DFT results

1. Na₂Sr₂HgPo₂Te (space group R-3m): r2SCAN+rVV10 shear modulus μ 17 GPa, Young's modulus (Y) 43 GPa
2. Cr₅Se₈(001) (space group C2/m), slab: large: RPBE RPBE adsorption energy of H -0.07 eV, OH adsorption energy (RPBE) 0.39 eV, RPBE adsorption energy difference ΔE_H − ΔE_OH -0.46 eV
3. TbPt₃H (space group R3m): DFT (r2SCAN) ΔEf -0.87 eV atom⁻¹
4. ordered Ge₀.₁₂₅Si₀.₈₇₅ (space group P2₁): r2SCAN+rVV10 shear modulus μ 61 GPa, Young's modulus (Y) 150 GPa